* rhombohedral As2STe2 (R-3m), freestanding sheet, 1 layer: r2SCAN+D3(BJ) formation energy 0.00 eV per atom
* zinc-blende magnesium selenide (F-43m), Bi_Se defect, 1 in 27: r2SCAN meta-GGA lattice constant a 5.974 Å, mean distance from the doped site to its 4 nearest neighbours 2.806 Å, change in volume per atom 1.372 %
* W2Sn2Te3S5 (P1): r2SCAN+rVV10 (remark: doubtful: the cell and its end members may not have kept one structure) energy of mixing from WSnTe4 and WSnS4 in the Cm structure 7.376 meV/atom
* monoclinic Mg5SSe2Te2 (Cm): DFT-LDA calculated band gap 1.81 eV
* orthorhombic VO2 (vanadium dioxide) (Cmcm), (010) surface, 10.4 Å film: HSEsol largest spin moment on one atom 1.395 μB
* rhombohedral Au2In2Ni3 (R-3m), (0001) surface, 13.3 Å film: DFT-LDA density of states within about 0.2 eV of the Fermi level 0.546 states/eV per atom
* rhombohedral BaCu2In (R-3m), Ga_In defect, 1 in 8: GGA-PBEsol density of states within about 0.4 eV of the Fermi level 0.543 states/eV per atom
* triclinic C6NNb2Ti5 (P1): mBEEF density of states within about 0.4 eV of the Fermi level 0.271 states/eV per atom